Calculated properties

Within r²SCAN, Sc at the Σ11 (332)[1-10] symmetric tilt grain boundary in bcc Mo (substituting on the most compressed Mo site, one solute atom per 0.93 nm²) (remark: this method missed its lab check) is found to have an E_seg vs. substitutional solute in bulk Mo (E_seg < 0: segregation favored) of 0.29 eV.